Simulation summary

Formula & System & Theory & Remark & Result \\
\hline
adsorbate-free Cu (111) facet & N atom (in NO2; bonded to 2 O) of reacted HNO3 (split into NO2 (on Cu) and OH (on Cu)), coverage = 1.14/nm2 & PBEsol ΔSCF on r²SCAN+rVV10 geometries & not checked against measurements; other products may be lower & core-level N 1s binding-energy shift (relative to N bonded to 3 O in gaseous HNO3, after adding the adsorbate-free surface's work function) -8.64 eV \\
cubic O3Y2 & substitutional aluminum impurity at the yttrium site adjacent to a substitutional nitrogen impurity at the oxygen site, charge 0, spin 1/2, on the Y site with 6 O at a mean 2.28 Å, about C1 symmetry, nucleus: O with 4 Y at 2.22 to 2.31 Å, 4.69 Å from the atom with the most spin & PBEsol on HSE06 geometries & the sign means little, as η is near 1 & quadrupole coupling eQVzz/h of ¹⁷O 0.87 MHz \\
non-crystalline La2O3 & reaction La-O + H2 → La-H + H-O of one molecule with one La-O bond, scission of a representative 2.41 Å bond, with 7 O around the attacked lanthanum and 3 La around the leaving oxygen, whose other bonds lie 104° and 122° from it & r²SCAN+rVV10 & a learned potential made the glass & calculated gap of the cell at Γ (before the molecule comes) 3.71 eV; calculated gap of the cell at Γ (with the molecule beside it, before it reacts) 3.68 eV \\
InP (111)A (clean, 2x2 reconstruction) & reaction AsH3(g) → AsH2* + H* (dissociative adsorption; AsH2 goes to the In atom and H to the P atom) at two bonded surface atoms (bare In and bare P), lateral cell area of 1.80 nm² & HSE06-D3(BJ)//r²SCAN+rVV10 & r2SCAN+rVV10 missed its lab check on barriers & activation barrier (from the adsorbed state) 0.88 eV; transition-state energy (relative to the separated reactants) 0.38 eV; reverse barrier 1.38 eV \\